crystal	case	functional	remark	¹¹⁵In NQCC (C_Q) [MHz]	electric field gradient asymmetry parameter
am-InGaZnO<sub>4</sub>	In atom (with a share of the trapped electrons; neighbours O at 2.17, 2.20, 2.22 and 2.25 Å; nearest metal In at 2.84 Å; 2.03 Å from the defect) at an O vacancy (charge 0; the missing O was bonded to 2 In, 1 Ga and 1 Zn; nearest metals In at 2.0 Å, In at 2.1 Å, Ga at 2.4 Å, Zn at 2.4 Å and In at 3.2 Å)	r²SCAN	such values missed their lab check, which had only other elements; a learned potential made the glass; the sign means little, as η is near 1	196	0.98
amorphous indium gallium zinc oxide with an atomic ratio of In:Ga:Zn = 2:1:2	In atom (bonded to 5 O; 4.00 Å from the defect) at an O vacancy holding one H (charge -1; as H on metal; the missing O was bonded to 3 In; nearest metals In at 2.1 Å, In at 2.1 Å, In at 2.2 Å, Ga at 3.3 Å and In at 3.3 Å)	r²SCAN	such values missed their lab check, which had only other elements; a learned potential made the glass; metals trap two of the electrons, and in HSE06 such forms are almost never as stable as charge +1	229	0.76